DFT results

Crystal  System  Theory  Remark  C_Q(⁶⁷Zn) [MHz]  EFG asymmetry parameter η
amorphous InGaZnO4 (a-InGaZnO4)  Zn atom (neighbours O at 1.97, 2.02, 2.03 and 2.21 Å; H at 1.75 Å; nearest metal Zn at 2.85 Å; 1.75 Å from the defect) at interstitial H (charge -1; as H on metal; nearest metals Zn at 1.8 Å, In at 1.8 Å, In at 2.6 Å, In at 3.2 Å and Ga at 3.3 Å)  HSE06 on r²SCAN geometries  such values missed their lab check; a learned potential made the glass; usually not the lowest form at this charge; includes a lasting rearrangement of the glass; the sign means little, as η is near 1  14.9  0.95